Simulation summary

Pt5Al(101) slab (P4/mmm), thickness t = 10.8 Å by HSE06 → computed band gap 0.00 eV
Ra2TeF2(100) slab (I4/mmm), thickness t = 8.9 Å by HSEsol → computed band gap 1.20 eV
La2Pd2Au3(001) slab (C2/m), thickness t = 13.4 Å by HSE06 → computed band gap 0.00 eV
RbMgBi(100) slab (P4/nmm), thickness t = 9.9 Å by HSE06 → computed band gap 0.88 eV